DFT results

[r2SCAN+rVV10] BiSb3Te6 (R-3m): crystal density = 6.66 g cm⁻³, energy above the lowest-energy combination of other phases = 0 meV/atom, E_coh = 2.76 eV atom⁻¹